Q: What does r²SCAN give for γ-Ca₂SiO₄ (space group Pnma, #62)?
A: The mean linear thermal expansion (1000 K) is 10.0 ppm/K and the mean linear thermal expansion (1300 K) is 10.1 ppm/K.

Q: What does r²SCAN give for hexagonal InGaO3 (space group P63/mmc)?
A: The mean linear thermal expansion (200 K) is 4.0 ppm/K, the mean linear thermal expansion (300 K) is 5.6 ppm/K, the mean linear thermal expansion (400 K) is 6.4 ppm/K, the mean linear thermal expansion (500 K) is 6.9 ppm/K, the mean linear thermal expansion (700 K) is 7.3 ppm/K and the mean linear thermal expansion (1000 K) is 7.6 ppm/K.

Task: estimate the r²SCAN result for ordered In₀.₂₅Al₀.₇₅N (space group Cm, #8).
Answer: mean linear thermal expansion (200 K) 2.1 ppm/K, mean linear thermal expansion (300 K) 3.6 ppm/K, mean linear thermal expansion (400 K) 4.5 ppm/K, mean linear thermal expansion (500 K) 5.0 ppm/K, mean linear thermal expansion (700 K) 5.6 ppm/K and mean linear thermal expansion (1000 K) 5.9 ppm/K

Q: What does r²SCAN give for 10H-ZnS?
A: The mean linear thermal expansion (200 K) is 6.1 ppm/K, the mean linear thermal expansion (300 K) is 7.4 ppm/K, the mean linear thermal expansion (400 K) is 7.9 ppm/K, the mean linear thermal expansion (500 K) is 8.1 ppm/K, the mean linear thermal expansion (700 K) is 8.4 ppm/K and the mean linear thermal expansion (1000 K) is 8.5 ppm/K.
In experiments on ZnS (phase not stated), the linear thermal expansion coefficient is 6.8 10⁻⁶/K (grade ZnS(m)).

Task: estimate the r²SCAN result for B2 Ba2 Ca1 O6 (space group C2/m, #12).
Answer: mean linear thermal expansion (100 K) 7.9 ppm/K, mean linear thermal expansion (200 K) 11.5 ppm/K, mean linear thermal expansion (300 K) 12.8 ppm/K, mean linear thermal expansion (400 K) 13.4 ppm/K, mean linear thermal expansion (500 K) 13.8 ppm/K and mean linear thermal expansion (700 K) 14.2 ppm/K